compound; case; functional; ionization potential (IP) [eV]
Pb3GeI8; 2D sheet; r2SCAN+D3(BJ); 6.35